Calculated properties

tetragonal MgCo2Ge2 [I4/mmm] was studied in r²SCAN, where its bulk modulus equals 127 GPa.

trigonal YI2 (01-13) [P-3m1] was studied in r2SCAN+rVV10, where its γ_surf equals 0.27 J m⁻².

Within HSE06+D3, tetragonal Cd2SiTe4 [I-4] is found to have a calculated minimum direct band gap of 1.90 eV, a calculated band-gap energy (incl. SOC) of 1.62 eV, a volumetric mass density of 5.91 g/cm^3 and a formation energy with respect to competing phases of -10 meV atom⁻¹.

Within r2SCAN+rVV10, the (211) facet of ringwoodite (Mg2SiO4) is found to have a γ_surf of 1.99 J m⁻².

Within r²SCAN, hexagonal ScBeAlSiC3 [P63mc] is found to have a shear modulus G of 165 GPa and a Young's modulus (Y) of 385 GPa.

Within r²SCAN, Y2BeB2O7 [P-421m] is found to have a bulk modulus of 194 GPa.

Within HSE, triclinic Bi4Nb4O15Cl2 [P-1] is found to have a calculated energy gap of 3.49 eV.

tetragonal Pt5SiSb (001) [P4/mmm] was studied in RPBE, where its E_ads of CO (RPBE) equals -1.73 eV.

trigonal ZnAlCrS4 [P3m1] was studied in r²SCAN, where its formation energy from the elements equals -1.02 eV per atom.

Within r²SCAN, monoclinic Ni4GeAs (101) [P21/m] (ISPIN = 1) is found to have an E_vac − EF of 4.77 eV.

Within r2SCAN+U, at the ground state's structure, monoclinic Li3SrCaPN4 [P21] is found to have an estimated depth of the Ce³⁺ 5d level below the conduction band edge of 0.87 eV.

trigonal LuF3 [P-3c1] was studied in r²SCAN, where its bulk modulus equals 149 GPa.